Computed values

At the DFT (r2SCAN) level, Dy4Rh7Ge6 (space group Im-3m) shows a V/N of 17.1 Å3/atom. According to r²SCAN+rVV10, Ga₂SiS (space group P4̄m2) has a V/N of 21.4 Å3/atom.